{"compound": "Ba2In", "space_group": "No. 139", "method": "DFT-r2SCAN", "permittivity at 633 nm (ε1)": -3.2, "permittivity at 633 nm (ε2)": 9.8}
{"compound": "LiCdNbO4", "space_group": "Cmcm", "method": "r²SCAN with spin–orbit coupling", "valence spin splitting [meV]": 0.00, "valence spin splitting coefficient α [eV Å]": 0.00, "conduction spin splitting [meV]": 0.00, "conduction spin splitting coefficient α [eV Å]": 0.00}
{"compound": "BaRu2O6", "space_group": "P-31m", "method": "DFT-r2SCAN", "hole mass (in the ab plane) [m_e]": 0.91, "hole mass (along c) [m_e]": 2.9}
{"compound": "Sr3SiCl2", "space_group": "No. 71", "method": "r²SCAN+rVV10", "formation energy [eV per atom]": -1.7}
{"compound": "SrCaGeS4", "space_group": "No. 11", "method": "DFT-r2SCAN", "mean Bader charge (Sr) [e]": 1.59, "mean Bader charge (Ca) [e]": 1.56, "mean Bader charge (Ge) [e]": 1.43, "mean Bader charge (S) [e]": -1.15}
{"compound": "Na2CoTeO6", "space_group": "No. 9", "method": "r²SCAN+U", "largest spin moment within a sphere [μB]": 0.96, "best other order less best altermagnet [meV per magnetic atom]": -0.4}
{"compound": "CsAuI4", "space_group": "No. 15", "method": "r²SCAN+rVV10", "energy above hull [meV/atom]": 18, "cohesive energy [eV/atom]": 2.40, "density [g/cm³]": 5.42, "formation energy with spin-orbit coupling [eV/atom]": -0.657}
{"compound": "Cs2PdI2Br4", "space_group": "No. 139", "method": "r²SCAN+rVV10", "electron density of states mass [m_e]": 0.51, "effective density of conduction states at 300 K [per cm³]": 9e+18, "distance to the next conduction band [eV]": 0.75, "hole mass [m_e]": 1.2, "hole density of states mass [m_e]": 4.2, "effective density of valence states at 300 K [per cm³]": 2.2e+20}
{"compound": "cubic potassium hexachlorotellurate", "method": "r²SCAN+rVV10", "electron effective mass [electron masses]": 0.55}
{"compound": "BaRhAs2", "space_group": "No. 63", "method": "DFT-r2SCAN", "colour CIELAB (L*)": 73, "colour CIELAB (a*)": -1, "colour CIELAB (b*)": 3, "colour CIELAB (C*)": 3}
{"compound": "Y5CuW8O32", "space_group": "No. 5", "method": "r²SCAN with spin–orbit coupling", "r2SCAN gap with the coupling [eV]": 0.85}
{"compound": "TaRhSi", "space_group": "No. 11", "method": "DFT-r2SCAN", "nearest neighbours (Rh–Si) [Å]": 2.36, "nearest neighbours (Ta–Si) [Å]": 2.64}
{"compound": "AuRhSnS3", "space_group": "No. 63", "method": "DFT-r2SCAN", "interband ε2 (0.5 eV)": 19, "interband ε2 (0.75 eV)": 11, "interband ε2 (1 eV)": 9.0, "interband ε2 (1.25 eV)": 11, "interband ε2 (1.5 eV)": 15, "interband ε2 (2 eV)": 14}
{"compound": "Ba2Rh3Bi4", "space_group": "Fmmm", "method": "r²SCAN+rVV10", "nearest neighbours (Rh–Bi) [Å]": 2.71, "nearest neighbours (Ba–Bi) [Å]": 3.59}
{"compound": "trisodium oxybromide antiperovskite", "method": "r²SCAN shifted to the HSE06 gap", "onset of direct absorption at 10 per μm [eV]": 4.85, "direct absorption at 589 nm [per μm]": 0.00, "efficiency of an ideal solar cell 0.5 μm thick by direct absorption [%]": 1.7}
{"compound": "CaSc5Ag6", "space_group": "Immm", "method": "DFT-r2SCAN", "mean Bader basin volume (Ca) [Å³]": 13.6, "mean Bader basin volume (Sc) [Å³]": 12.4, "mean Bader basin volume (Ag) [Å³]": 28.6}